PrRhGe₃(101) surface (I4mm), top layer Pr, then Ge; r2SCAN; workfunction 2.49 eV